Simulation summary

crystal  symmetry  case  theory  remark  result
α-Al2O3  R-3c  silicon substitutional on aluminum complexed with a vacant oxygen site, charge 0, spin 1/2, about C1 symmetry, nucleus: O with 1 Si at 1.78 Å and 3 Al at 1.86 to 2.03 Å, 1.78 Å from the atom with the most spin  HSE06 hybrid DFT  this charge is never the stable one  isotropic part of the ¹⁷O hyperfine tensor -38.1 MHz; anisotropic ¹⁷O hyperfine coupling constant b (A∥ = a + 2b) -4.33 MHz; oxygen-17 quadrupole coupling constant (QCC) 3.13 MHz; asymmetry parameter η 0.83; local spin population from Voronoi analysis 0.025 electrons; site-projected net spin of s character (PAW sphere) 0.004 electrons
SiHN(CH3)2(a) → N(CH3)2(a) + SiH(a) at the Si-terminated WSi2(112) surface, tetragonal polymorph  -  -  RPBE//rev-vdW-DF2  the surface itself rearranges; the top lies below the separated reactants or products  transition-state energy relative to the adsorbed reactant -0.01 eV
amorphous SiO2 with 4.1 F per nm²  -  reaction F* + MoCl5 → Cl* + MoFCl4, 1.45 nm² cell, gas at 10 Pa  transition-state theory on HSE06-D3(BJ)//r²SCAN+rVV10  r2SCAN+rVV10 missed its lab check on sticking probabilities; one patch of a glass that a learned potential made; the slab has a lower form  activation energy of the reaction from the adsorbed state, from the local Arrhenius slope at 250 °C 1.32 eV; base-10 logarithm of the unimolecular rate constant from the adsorbed state in s⁻¹ at 250 °C -0.8; base-10 logarithm of the reverse rate coefficient in s⁻¹ at 250 °C 7.4; log10 of the reaction probability at 250 °C -10.5
ζ-Nb2O5  -  tantalum interstitial defect, chemical potentials referenced to the elemental phases  HSE06 hybrid DFT  not converged with the cell's size; a lower state may be missing; the guest may have taken a host atom's site; a hybrid suits this metal reservoir poorly; not checked against measurements  energy of formation for net charge +1 with the electron chemical potential at the VBM -4.52 eV